First-principles data

side-chain bond scission in cyclo[C(C(CH2)(CH3))CHCHC(CH2)CHCH]* to form cyclo[C(C(CH)(CH3))CHCHC(CH2)CHCH]* and H* on Ru(0001) was studied in harmonic transition-state theory on RPBE//rev-vdW-DF2, where its log10 of the forward rate constant in s⁻¹ at 200 °C equals 8.9, its log10 of the forward rate constant in s⁻¹ at 300 °C equals 9.6, its log10 of the forward rate constant in s⁻¹ at 400 °C equals 10.2 and its log₁₀(k_−1/s⁻¹), reverse step, per site with θ = 1 for each reacting adsorbate, T = 300 °C equals 6.7.